Simulation summary

Crystal	Symmetry	Functional	Result
tetragonal AlW<sub>2</sub>O<sub>6</sub> (aluminum tungsten oxide)	P4<sub>2</sub>/mnm	SCAN	average volume per atom 10.2 Å³/atom
orthorhombic PdZrO<sub>4</sub> (palladium zirconium oxide)	Cmmm	hybrid DFT (HSE06)	computed minimum direct energy gap 1.81 eV